Q: What does r2SCAN give for tetragonal Ag2CuAsS4 (I-4)?
A: The electron DOS effective mass is 0.14 m0, the effective density of states at the conduction band edge at 300 K is 1.3e+18 cm⁻³, the gap to the next-higher conduction band is 1.59 eV, the effective mass of holes is 0.94 m0, the valence-band density-of-states effective mass is 3.5 m0 and the effective density of states at the valence band edge at 300 K is 1.7e+20 cm⁻³.

Q: What does r2SCAN give for VCr3Al2C2 (P3m1)?
A: The ΔH_f is -0.24 eV/atom.

Q: What does r2SCAN give for tetragonal Mn-Ni-In compound MnNi6In (P4/mmm)?
A: The In NQCC (absolute value) is 15.5 MHz and the highest NQR transition frequency for In is 2.58 MHz.

Q: What does r²SCAN+rVV10 give for monoclinic C14H21NO3 (P21)?
A: The theoretical smallest valence-to-conduction band separation at the same k-point is 3.79 eV.

Q: What does r²SCAN+rVV10 give for rhombohedral AuSn2Sb (gold tin antimonide) (R3m)?
A: The Au 5d partial density of states at the Fermi level per eV per Au atom is 0.099, the Sn 5s partial density of states at the Fermi level per eV per Sn atom is 0.11, the Sn 5p partial density of states at the Fermi level per eV per Sn atom is 0.49, the Sb 5s partial density of states at the Fermi level per eV per Sb atom is 0.053 and the Sb 5p partial density of states at the Fermi level per eV per Sb atom is 0.42.

Q: What does r2SCAN give for tetragonal ZrTi2AgN (zirconium titanium silver nitride) (P4/mmm)?
A: The R(450 nm) is 54 %, the R(550 nm) is 49 %, the R(633 nm) is 53 % and the R(650 nm) is 53 %.

Q: What does r2SCAN give for orthorhombic Ta-Nb-Pt compound TaNb6Pt (Amm2)?
A: The CIELAB lightness L* is 85, the color coordinate a* is -1, the b* coordinate in CIELAB colour space is 7 and the C* is 7.

Task: estimate the r2SCAN result for monoclinic Y-Co compound Y2Co (C2/m).
Answer: compression modulus 49 GPa

Q: What does r2SCAN give for tetragonal La-Ru-Cu-Sn compound La2RuCu3Sn4 (P-4m2)?
A: The compression modulus is 89 GPa.

Task: estimate the r²SCAN+rVV10 result for rhombohedral La8Bi3Te4Se (R-3m).
Answer: La 5d partial density of states at the Fermi level per eV per La atom 0.64, La 4f partial density of states at the Fermi level per eV per La atom 0.13, Bi 6s partial density of states at the Fermi level per eV per Bi atom 0.002, Bi 6p partial density of states at the Fermi level per eV per Bi atom 0.091, Te 5s partial density of states at the Fermi level per eV per Te atom 0.004 and Te 5p partial density of states at the Fermi level per eV per Te atom 0.057

Task: estimate the r2SCAN result for La4RuAg2 (C2/m).
Answer: electron occupation of the 4d subshell per silver atom 9.7 and occupied Ag 4d band centre relative to E_F -5.23 eV

Q: What does r²SCAN+rVV10 give for Tl3NdSb2Se6 (C2/m)?
A: The closest Sb–Se contact distance is 2.87 Å, the closest Nd–Se contact distance is 2.95 Å and the closest Tl–Se contact distance is 3.23 Å.

Task: estimate the r2SCAN result for orthorhombic Ti-Mo compound TiMo15 (Cmmm).
Answer: R(450 nm) 59 %, R(550 nm) 60 %, R(633 nm) 61 % and R(650 nm) 61 %

Task: estimate the r²SCAN+U+rVV10 result for rhombohedral Ca3MnCl8 (calcium manganese chloride) (R-3m).
Answer: energy offset ΔE to the next same-spin valence band 0.09 eV

Q: What does r2SCAN give for rhombohedral Sr-Pd-Zn compound SrPdZn2 (R3m)?
A: The intraband plasma frequency is 5.64 eV, the √⟨v_F²⟩ is 7.66 ×10⁵ m/s, the ρλ is 13.0 ×10⁻¹⁶ Ω m², the minimum unscreened plasma frequency is 3.27 eV, the ħω_p (max) is 6.51 eV and the figure of merit ρλ along the optimal transport axis is 10.3 ×10⁻¹⁶ Ω m².

Q: What does HSE06 give for triclinic C12H12Br2Cl2CuN2 (P-1)?
A: The theoretical smallest valence-to-conduction band separation at the same k-point is 3.18 eV.

Task: estimate the r2SCAN result for NbW4Mo3 (Pmmm).
Answer: intraband plasma frequency 7.09 eV, √⟨v_F²⟩ 8.58 ×10⁵ m/s, ρλ 8.91 ×10⁻¹⁶ Ω m², minimum unscreened plasma frequency 7.09 eV, ħω_p (max) 7.10 eV and figure of merit ρλ along the optimal transport axis 8.85 ×10⁻¹⁶ Ω m²

Task: estimate the r2SCAN result for Cu3B7O13Br (F-43c).
Answer: energy offset ΔE to the next same-spin valence band 0.00 eV

Q: What does r²SCAN+rVV10 give for orthorhombic Rb2AuBr (rubidium gold bromide) (Cmcm)?
A: The E_above_hull is 18 meV atom⁻¹, the cohesive energy (E_coh) is 2.84 eV/atom, the crystallographic density D_x is 4.93 g/cm³ and the SOC-corrected formation energy is -1.080 eV/atom.

Q: What does r²SCAN+rVV10 give for rhombohedral Hg5Te4S (R3m)?
A: The interband part of Im ε(ω) at a photon energy of 3 eV is 7.3 and the interband part of Im ε(ω) at a photon energy of 5 eV is 7.7.

Q: What does r2SCAN give for trigonal Cs3BiSb2O6 (P-3m1)?
A: The hole effective mass in the ab plane is 0.39 m0 and the c-axis hole effective mass is 0.44 m0.

Task: estimate the r²SCAN+U result for monoclinic Rb4NaPu3O8 (rubidium sodium plutonium oxide) (C2/m).
Answer: ΔH_f -2.59 eV/atom

Task: estimate the r2SCAN result for orthorhombic Ni-Rh-Ga compound Ni3Rh3Ga2 (Pmmm).
Answer: closest Ni–Ni contact distance 2.50 Å, closest Ni–Rh contact distance 2.52 Å and closest Rh–Ga contact distance 2.52 Å

Q: What does r2SCAN give for Fe5Co3 (P2/m)?
A: The volume is 11.5 Å^3/atom.

Task: estimate the r2SCAN result for orthorhombic Y2ScRhGa3Sn2 (Amm2).
Answer: R(450 nm) 50 %, R(550 nm) 52 %, R(633 nm) 52 % and R(650 nm) 52 %

Task: estimate the r²SCAN shifted to the HSE06 gap result for Zr2ON2 (P1).
Answer: E_onset (direct absorption, α = 1/μm) 3.24 eV, theoretical absorption threshold measured from the band-gap energy 0.49 eV, E_onset (direct absorption, α = 10/μm) 3.87 eV, optical absorption coefficient for vertical transitions at a wavelength of 589 nm 0.00 per μm and ideal PCE at 0.5 μm absorber thickness (direct transitions only) 2.9 %

Q: What does r2SCAN give for orthorhombic TaIr2Ge2 (tantalum iridium germanide) (Pnnm)?
A: The volume is 15.7 Å^3/atom.

Q: What does r2SCAN give for Hf4CoGa (P4/mcc)?
A: The Co NQCC (absolute value) is 21.1 MHz, the highest NQR transition frequency for Co is 4.53 MHz, the principal EFG component V_zz at the Ga site is 6.63 ×10²¹ V/m², the asymmetry parameter η of the Ga EFG tensor is 0.00, the Ga NQCC (absolute value) is 27.4 MHz and the highest NQR transition frequency for Ga is 13.7 MHz.

Task: estimate the r2SCAN result for monoclinic Y-Ni-Ag compound Y3NiAg (C2/m).
Answer: electron occupation of the 4d subshell per yttrium atom 2.1, occupied Y 4d band centre relative to E_F -1.51 eV, electron occupation of the 3d subshell per nickel atom 8.9, occupied Ni 3d band centre relative to E_F -2.11 eV, electron occupation of the 4d subshell per silver atom 9.8 and occupied Ag 4d band centre relative to E_F -5.15 eV

Task: estimate the r2SCAN result for hexagonal Gd-Cd compound GdCd2 (P6/mmm) (remark: metallic, and in good metals electrons carry most of the heat).
Answer: bulk-to-shear modulus ratio 1.88, longitudinal sound velocity 3.40 km/s, shear sound velocity 1.89 km/s, Debye velocity 2.11 km/s, θ_Debye 216 K and minimum phonon thermal conductivity 0.47 W m-1 K-1

Task: estimate the r2SCAN result for tetragonal Na-Mg-Bi compound NaMgBi (P4/nmm).
Answer: electronic band gap at the r2SCAN level without SOC 0.78 eV

Task: estimate the r2SCAN result for hexagonal Sc4InBiN2 (scandium indium bismuth nitride) (P-6m2).
Answer: volume 17.4 Å^3/atom